Compound; Case; Functional; Remark; Result
β-Si3N4(0001) with NH2 at 6.0 × 10¹⁴ cm⁻² and NH at 6.0 × 10¹⁴ cm⁻²; "reaction Al-N-H* + Ti(NMe2)4 → Al-N-Ti(NMe2)3* + HNMe2 (next cycle's ligand exchange; following N-H* + AlMe3 → N-AlMe2* + CH4 and then N-AlMe2* + NH3 → N-AlMe(NH2)* + CH4 and then N-AlMe(NH2)* + NH3 → N-Al(NH2)2* + CH4; the grafted Al is bonded to one N and two NH2 of the surface), 1.50 nm² surface cell"; HSE06-D3(BJ)//r²SCAN+rVV10; -; "theoretical band gap of the thin slab before the reaction step (surface states included) 4.15 eV; pre-reaction HOMO level of the slab relative to E_vac -5.02 eV; pre-reaction slab LUMO (vs. vacuum) -0.87 eV; theoretical band gap of the thin slab at the transition state (surface states included) 3.39 eV; theoretical thin-slab Eg including surface states after reaction and desorption of any gaseous byproduct 3.82 eV; top of the slab's occupied states referenced to vacuum after the step once any gaseous product has left -4.96 eV"
Ge(100)-(2×1), with one F on each dimer atom; etch step (*Ge)2(*GeF)GeF + H2O(g) + H2O(g) → (*Ge)2(*GeF)Ge(OH) + HF(g) + H2O(g) (H2O replacing F, with a second H2O as the proton's relay), 1.28 nm² cell; HSE06-D3(BJ)//r²SCAN+rVV10; its k-points omit Γ, so the gap may be too wide; "theoretical initial thin-slab band gap including surface states 1.75 eV; E_HOMO (slab, before reaction, vs. vacuum) -7.59 eV; E_LUMO (slab, before reaction, vs. vacuum) -5.84 eV; theoretical band gap Eg of the thin slab after reaction (surface states included, any gas-phase product removed) 1.74 eV; top of the slab's occupied states relative to vacuum at the end of the step, with any evolved gas removed -7.20 eV; E_LUMO of the reacted slab (E_vac = 0, any gas product removed) -5.46 eV"
Si(100)-(2×1), with one H on each dimer atom; "etch step (*Si)2(*SiH)SiH + H2O2(g) → (*Si)(*SiH)SiH(OH) + *Si(OH) (H2O2 breaking the Si-Si back bond; doped with P; P in place of a subsurface Si, two bonds from the site), 1.18 nm² cell"; HSE06-D3(BJ)//r²SCAN+rVV10; "a state is metallic, and so sensitive to the k-mesh; for very heavy doping, and the dopant's effect is uncertain by about 0.1 eV; its electronic state is in doubt; its k-points omit Γ, so the gap may be too wide"; "theoretical band gap Eg of the thin slab after reaction (surface states included, any gas-phase product removed) 0.11 eV; top of the slab's occupied states relative to vacuum at the end of the step, with any evolved gas removed -3.22 eV; E_LUMO of the reacted slab (E_vac = 0, any gas product removed) -3.11 eV"
amorphous HfO2 surface with 6.7 OH groups per square nanometer; "reaction O-Zr(C5H5)(NMe2)2* + H2O → O-Zr(C5H5)(NMe2)(OH)* + HNMe2 (co-reactant's ligand exchange; following O-H* + ZrCp(NMe2)3 → O-Zr(C5H5)(NMe2)2* + HNMe2; the grafted Zr is bonded to one O and one OH of the surface), 1.19 nm² surface cell"; HSE06-D3(BJ)//r²SCAN+rVV10; one patch of a glass that a learned potential made; "theoretical band gap of the thin slab before the reaction step (surface states included) 4.00 eV; pre-reaction HOMO level of the slab relative to E_vac -5.15 eV; pre-reaction slab LUMO (vs. vacuum) -1.15 eV; theoretical thin-slab Eg including surface states after reaction and desorption of any gaseous byproduct 4.98 eV; top of the slab's occupied states referenced to vacuum after the step once any gaseous product has left -6.15 eV; post-reaction slab LUMO (vs. vacuum, any volatile product removed) -1.17 eV"